Calculated properties

Crystal, System, Theory, Remark, Workfunction [eV]
NbS2, sheet, DFT-PBEsol, -, 5.3
HfSTe, "sheet, +1% biaxial strain in its plane", WC, doubtful, 4.7